Computed values

- Pd2Au2Zn (space group I4/mmm): HSE06 (remark: doubtful: it includes the strain energy of another functional's geometry) formation energy -0.40 eV/atom
- MgZr3 (space group Pmm2): MS1 formation energy 0.07 eV/atom